| formula | symmetry | functional | remark | MoPd8–MoRh8 mixing energy (I4/mmm endmembers as reference) [meV per atom] |
|---|---|---|---|---|
| MoPdRh7 | Imm2 | HSE06 | doubtful: it includes the strain energy of another functional's geometry | 13.77 |